DFT results

Task: estimate the r2SCAN+rVV10 result for a (001) film of LiI (about 15 Å thick).
Answer: ionization energy 6.26 eV

Q: What does DFT (PBE) give for a (100) slab of tetragonal Li₃In (space group I4/mmm, tetragonal) (8.4 Å film)?
A: The near-Fermi-level density of states (DOS, window half-width ≈ 0.2 eV) is 0.445 states/eV per atom.

Q: What does PBE+D3(BJ) give for a sheet of monoclinic InAlSe₂Te (space group Cm, monoclinic) (2 layers)?
A: The ⟨d_NN⟩ is 2.621 Å, the thickness excluding van der Waals radii is 16.23 Å and the average layer spacing d_avg is 9.640 Å.

Task: estimate the MACE-MPA-0 (machine-learned potential) result for orthorhombic MnCoB₄ (space group Pmm2, orthorhombic) (remark: doubtful: it relaxed to a cell whose proportions differ from the given one's by over 8%).
Answer: formation energy per atom -0.26 eV atom⁻¹

Task: estimate the DFT (PBE) result for tetragonal CsKClI (space group P4/mmm, tetragonal).
Answer: atomic volume 48.6 Å³ per atom

Q: What does PBE0@PBE give for Sn3HfO8 (space group Pmmm)?
A: The computed energy band gap is 4.16 eV.

Task: estimate the DFT (PBEsol) result for a neutral N monovacancy (VN) (site 4 of 8) in trigonal InGaN₂ (space group P3m1, trigonal) (48-atom cell).
Answer: average outward displacement of the defect's nearest neighbors -0.070 Å and largest atomic shift in the host crystal 0.175 Å

Task: estimate the DFT (PBEsol) result for a (11-20) slab of hexagonal HfMoN₂ (space group P-6m2, hexagonal) (3.6 Å film).
Answer: WF 3.23 eV

Q: What does DFT (PBE) give for a (100) slab of tetragonal LiBeAs (space group P4/nmm, tetragonal) (14.9 Å film) (remark: doubtful: it includes the strain energy of another functional's geometry)?
A: The surface energy γ is 0.57 J/m2.

Q: What does DFT (PBEsol) give for rock-salt CaTe (space group Fm-3m)?
A: The cell parameter a is 6.299 Å, the ρ is 4.455 g/cc, the ⟨d_NN⟩ is 3.150 Å and the average bond length from Ca to its 6 closest atoms is 3.150 Å.
In experiments on it, a = 6.356 Å (NaCl type, 298 K) and the density is 4.33 g/cm³ (B1).

Q: What does PET-OMat-S (machine-learned potential) give for orthorhombic ZrNbB₄ (space group Immm, orthorhombic)?
A: The atomic volume is 9.8 Å³ per atom.

Task: estimate the r2SCAN+D4+SOC result for Al substituting for Zn in MgZnO2 (space group R-3m) (1 in 8) (remark: doubtful: it includes the strain energy of another functional's geometry).
Answer: substitutional energy -1.14 eV